Computed values

ωB97X-D3(BJ) predicts that the reactant complex of the gas-phase protolysis Rh(Me-amd)(CO)2 + HCOOH → Rh(HCOO)(CO)2 + HMe-amd (singlet; HMe-amd: N,N'-dimethylacetamidine, Me-amd: N,N'-dimethylacetamidinate) has an entropy difference ΔS vs. free reactants (298 K, 1 bar) of -165.5 J/(mol K) and a sum of Hirshfeld atomic charges Σq over the fragment from reactant 1 of 0.11 e.
ωB97X-D3(BJ) gives the pre-reaction complex of the gas-phase ligand exchange In(CH3)3 + Zn(C2H5)2 → In(C2H5)(CH3)2 + Zn(C2H5)(CH3) (singlet) an entropy difference ΔS vs. free reactants (298 K, 1 bar) of -184.4 J/(mol K) and a sum of Hirshfeld atomic charges Σq over the fragment from reactant 1 of -0.08 e.
ωB97X-D3(BJ) gives the post-reaction complex of the abstraction MoOCl3 + SiH3 → MoOCl2 + SiH3Cl in the gas phase (triplet) an entropy difference ΔS vs. free reactants (298 K, 1 bar) of -146.2 J/(mol K), a sum of Hirshfeld atomic charges Σq over the fragment from reactant 1 of -0.20 e and a summed atomic spin populations Σρ_spin of the reactant 1 fragment of 1.98.
ωB97X-D3(BJ) gives the product complex of the gas-phase ligand exchange HfI4 + Si2H6 → HfHI3 + SiH3SiH2I (singlet) an entropy difference ΔS vs. free reactants (298 K, 1 bar) of -159.6 J/(mol K), a d(Hf–Si) of the shorter extra bond linking the two reactants of 2.90 Å, a Hf–Si Mayer bond order (shorter extra bond linking the reactants) of 0.31, a hafnium–silicon interatomic distance (longer additional reactant–reactant bond) of 2.98 Å, a MBO(Hf–Si) for the longer additional inter-reactant bond of 0.24 and a d(Hf–H) of the shorter extra bond linking the two reactants of 2.18 Å.
ωB97X-D3(BJ) predicts that the product complex of the gas-phase reaction H2O + Si(OH)3(Si(OH)3) → SiH(OH)3 + Si(OH)4 (singlet; second reactant: a molecular model of an oxygen vacancy, which is an Si-Si bond; surface modeled: silica) has an entropy difference ΔS vs. free reactants (298 K, 1 bar) of -150.8 J/(mol K) and a sum of Hirshfeld atomic charges Σq over the fragment from reactant 1 of -0.17 e.
ωB97X-D3(BJ) predicts that the product complex of the gas-phase protolysis Ti(N(CH3)2)4 + NH3 → Ti(N(CH3)2)3(NH2) + HN(CH3)2 (singlet) has an entropy difference ΔS vs. free reactants (298 K, 1 bar) of -160.8 J/(mol K) and a sum of Hirshfeld atomic charges Σq over the fragment from reactant 1 of 0.08 e.
ωB97X-D3(BJ) predicts that an intermediate of the gas-phase ligand exchange Ga(C2H5)3 + AlCl3 → Ga(C2H5)2Cl + Al(C2H5)Cl2 (singlet, with both the old and the new bonds) has an entropy difference ΔS vs. free reactants (298 K, 1 bar) of -181.8 J/(mol K), a d(Ga–Al) of the additional bond between the reactants of 2.79 Å, a Mayer bond order (MBO) of the additional Ga–Al bond linking the reactants of 0.14 and a sum of Hirshfeld atomic charges Σq over the fragment from reactant 1 of 0.19 e.
ωB97X-D3(BJ) predicts that the reactant complex (RC) for the insertion reaction InF3 + SiCl2 → In(SiCl2F)F2 in the gas phase (singlet) has an entropy difference ΔS vs. free reactants (298 K, 1 bar) of -152.3 J/(mol K), a d(In–Cl) of the additional bond between the reactants of 2.38 Å, a Mayer bond order (MBO) of the additional In–Cl bond linking the reactants of 0.70 and a sum of Hirshfeld atomic charges Σq over the fragment from reactant 1 of -0.05 e.
ωB97X-D3(BJ) gives the product complex of the gas-phase ligand exchange Nb((CH3)3CN)(N(CH3)2)3 + SiH2Cl2 → Nb((CH3)3CN)(N(CH3)2)2Cl + SiH2ClN(CH3)2 (singlet) an entropy difference ΔS vs. free reactants (298 K, 1 bar) of -220.1 J/(mol K), a d(N–Si) of the additional bond between the reactants of 1.99 Å, a Mayer bond order (MBO) of the additional N–Si bond linking the reactants of 0.54 and a sum of Hirshfeld atomic charges Σq over the fragment from reactant 1 of 0.42 e.
ωB97X-D3(BJ) predicts that an intermediate of the gas-phase ligand exchange Ir(MeCp)(chd) + AlCl3 → Ir(chd)Cl + Al(MeCp)Cl2 (singlet, with both the old and the new bonds; chd: 1,3-cyclohexadiene) has an entropy difference ΔS vs. free reactants (298 K, 1 bar) of -190.0 J/(mol K), a d(Ir–Cl) of the additional bond between the reactants of 2.56 Å, a Mayer bond order (MBO) of the additional Ir–Cl bond linking the reactants of 0.30 and a sum of Hirshfeld atomic charges Σq over the fragment from reactant 1 of 0.14 e.
ωB97X-D3(BJ) predicts that the reactant complex of the gas-phase ligand exchange MoCl5 + Al(CH3)3 → Mo(CH3)Cl4 + Al(CH3)2Cl (doublet) has an entropy difference ΔS vs. free reactants (298 K, 1 bar) of -163.3 J/(mol K), a sum of Hirshfeld atomic charges Σq over the fragment from reactant 1 of 0.28 e and a summed atomic spin populations Σρ_spin of the reactant 1 fragment of 0.99.
ωB97X-D3(BJ) gives an intermediate in the gas-phase ligand metathesis WO2Cl2 + AlI3 → WO2ClI + AlClI2 (singlet, with both the old and the new bonds) an entropy difference ΔS vs. free reactants (298 K, 1 bar) of -168.6 J/(mol K) and a sum of Hirshfeld atomic charges Σq over the fragment from reactant 1 of -0.08 e.
ωB97X-D3(BJ) predicts that the pre-reaction complex of the gas-phase ligand exchange WOF4 + Al(CH3)3 → WO(CH3)F3 + Al(CH3)2F (singlet) has an entropy difference ΔS vs. free reactants (298 K, 1 bar) of -142.6 J/(mol K), a d(O–Al) of the additional bond between the reactants of 2.23 Å, a Mayer bond order (MBO) of the additional O–Al bond linking the reactants of 0.21 and a sum of Hirshfeld atomic charges Σq over the fragment from reactant 1 of 0.19 e.
ωB97X-D3(BJ) gives the ZnCl2···N2H4 precursor complex on the gas-phase protolysis pathway to Zn(NH2NH)Cl + HCl (singlet) an entropy difference ΔS vs. free reactants (298 K, 1 bar) of -126.9 J/(mol K) and a sum of Hirshfeld atomic charges Σq over the fragment from reactant 1 of -0.22 e.
ωB97X-D3(BJ) gives the reactant complex (RC) for the insertion reaction SiH(CH3)3 + SiH2 → CH3SiH2SiH(CH3)CH3 in the gas phase (singlet) an entropy difference ΔS vs. free reactants (298 K, 1 bar) of -133.1 J/(mol K), a d(H–Si) of the additional bond between the reactants of 1.65 Å, a Mayer bond order (MBO) of the additional H–Si bond linking the reactants of 0.43 and a sum of Hirshfeld atomic charges Σq over the fragment from reactant 1 of 0.18 e.
ωB97X-D3(BJ) gives the reactant complex of the gas-phase abstraction Rh(acac)(cod) + OH → Rh(CH3C(O)CHC(CH2)O)(cod) + H2O (doublet; acac: acetylacetonate, cod: 1,5-cyclooctadiene) an entropy difference ΔS vs. free reactants (298 K, 1 bar) of -135.8 J/(mol K), a d(Rh–O) of the additional bond between the reactants of 1.95 Å, a Mayer bond order (MBO) of the additional Rh–O bond linking the reactants of 0.86, a sum of Hirshfeld atomic charges Σq over the fragment from reactant 1 of 0.32 e and a summed atomic spin populations Σρ_spin of the reactant 1 fragment of 0.94.